| Compound | Symmetry | Case | Method | Remark | Result |
|---|---|---|---|---|---|
| trigonal Mo3SeTe7W | P3m1, No. 156 | neutral vacancy on the Mo sublattice (V_Mo) (site 1 of 3), 36-atom supercell, elemental reference states | optB86b-vdW | doubtful: it includes the strain energy of another functional's geometry | defect formation energy 3.49 eV |
| delafossite CuEuO2 | - | (11-20) face, 3.7 Å thin film | DFT (PBE) | - | WF 4.26 eV |
| tetragonal HfSb2SrTe2 | P4mm, No. 99 | In on the Sb site (In_Sb), on 1 of 8 sublattice sites | DFT (PBE) | - | substitutional energy 0.28 eV |
| rhombohedral CdMgTe2 | R3m, No. 160 | (11-20) face, 4.6 Å thin film | HSE06@PBE | - | theoretical minimum direct band gap 3.108 eV |
| rhombohedral AsGa4P2Sb | R3m, No. 160 | Si on the As site (Si_As), on 1 of 4 sublattice sites | DFT (PBE) | doubtful: it includes the strain energy of another functional's geometry | substitutional energy 0.84 eV |
| hexagonal Pd2Si | - | (10-10) face, 22.4 Å thin film | r2SCAN meta-GGA | - | density of states N(E) averaged over approximately E_F ± 0.2 eV 0.202 states/eV per atom |
| SrSnO2 | P21/m | - | DFT (PBEsol) | - | lattice constant a 5.451 Å; b-axis lattice constant 4.314 Å; length of lattice vector c 7.289 Å; mass density 4.875 g cm⁻³; mean nearest-neighbor separation 2.148 Å; lattice angle β of the conventional cell 108.7 deg |
| rhombohedral MgNSe3 | R-3, No. 148 | nanosheet, 2 layers thick | PBEsol+D3(BJ) | - | density of states N(E) averaged over approximately E_F ± 0.2 eV 0.191 states/eV per atom |
| tetragonal CSi7 | P-4m2, No. 115 | B on the C site (B_C), on 1 of 4 sublattice sites | DFT (PBEsol) | - | lattice constant a 3.638 Å; length of lattice vector c 10.53 Å; average distance from the dopant site to its 4 nearest neighbors 2.124 Å; ΔV_atom/V_atom 0.898 % |
| monoclinic Ru2S2SeSn | Pc, No. 7 | - | PET-MAD-S 1.6 (machine-learned potential) | - | compression modulus 120 GPa |
| rhombohedral BiInSe2Te | R3m, No. 160 | nanosheet, 3 layers thick | HSE06 hybrid DFT | - | theoretical band gap E_g 0.72 eV |
| monoclinic Ge2SSe3 | C2, No. 5 | As on the Se site (As_Se) (site 1 of 2), 8.33% As doping | r2SCAN meta-GGA | - | total spin magnetic moment of the cell 1 Bohr magnetons; largest atomic spin magnetic moment 0.344 Bohr magnetons |